formula  space group  system  functional  result  experiment
MnOs  Pmma, #51  -  DFT-r2SCAN  bulk modulus B_0 209 GPa  -
Mg2Si2AsP3  C2  (210) surface  DFT-r2SCAN  surface energy σ 0.88 J m⁻²  -
PON9  P2_1/c, #14  -  DD-r2SCANH  E_g^dir − E_g (DD-r2SCANH) 0.03 eV  -
MgCdZn2Te4  I-42m, #121  -  HSE06 with spin-orbit coupling  theoretical energy gap 1.94 eV  -
Th2Mn2Co15  R-3m, #166  double counting: fixed, bands: r2scan, kelvin: 300  r2SCAN+DMFT at 300 K with a fixed double counting  proportion of states on the magnetic ions at the poorer edge of the DMFT band gap, defined as 0 if the gap is absent or set by a broad band 0.00 %  -
SrMg3Si4O12  C2, #5  -  DFT-r2SCAN  net magnetic moment μ 0.00 Bohr magnetons per atom  -
HgGeS(001) slab  P2_1/m, #11  -  r2SCAN+rVV10  surface energy σ 0.22 J m⁻²  -
V4O7  P-1, #2  -  r2SCAN+U+rVV10  highest magnetic moment on any atom 1.42 Bohr magnetons; magnetisation μ_0M 0.63 T; energy of the lowest non-ferromagnetic order relative to the ferromagnetic state 8 meV per magnetic atom  -
BaCd  Pm-3m, #221  -  DFT-r2SCAN  mass per unit volume 5.41 g cm⁻³; ΔE vs. competing phases -22 meV per atom; DOS(E_F) 0.70 per eV per atom  -
BaAl(BO3)F2  P-62c, #190  -  diffusion Monte Carlo on cohesion (with LDA's fixed nodes)  cohesive energy E_coh from diffusion quantum Monte Carlo 6.15 eV per atom  -
CrTiBr6  P-31c  element: Cr  PBEsol+U+V  mean Hubbard parameter U from linear-response calculations 5.67 eV; average metal–ligand intersite Hubbard V from linear response 0.24 eV; d-state share of the valence band edge calculated with PBEsol+U+V 9 %  -
Cu2Te  Fm-3m, #225  -  the RPA on formation and cohesion (on r2SCAN's orbitals)  RPA formation energy -0.02 eV per atom; cohesive energy E_coh from ACFDT-RPA 2.93 eV per atom  Cu2Te (phase not stated): formation enthalpy = -10 kcal/mol (298 K), cohesive energy = 3.18 eV per atom (heats of formation)